[r²SCAN] hexagonal Rh6Sn5Bi (0001) (P-6): work function φ = 4.37 eV
[r²SCAN] tetragonal YW4C4 (110) (I4/m): work function φ = 2.45 eV